First-principles data

formula & space group & system & method & electron affinity [eV] \\
\hline
Hf$_{3}$S$_{3}$TeSe$_{2}$ & - & freestanding sheet & PBEsol & 4.94 \\
ordered Sn$_{0.5}$Ge$_{0.5}$Sb$_{2}$Te$_{4}$ & C2/m & freestanding sheet, 2 monolayers & HSE06@PBE & 4.07 \\